When a 6L WS2 stack with AbA BcB AbA CaC AbA BcB stacking (anion positions in capital letters, lowest atomic plane first) is calculated with optB86b-vdW (remark: not checked against measurements), the out-of-plane distance between the interfacial atomic planes of layers 1 and 2 from the bottom is 3.067 Å, the out-of-plane distance between the interfacial atomic planes of layers 2 and 3 from the bottom is 3.065 Å, the out-of-plane distance between the interfacial atomic planes of layers 3 and 4 from the bottom is 3.065 Å, the out-of-plane distance between the interfacial atomic planes of layers 4 and 5 from the bottom is 3.066 Å and the out-of-plane distance between the interfacial atomic planes of layers 5 and 6 from the bottom is 3.067 Å.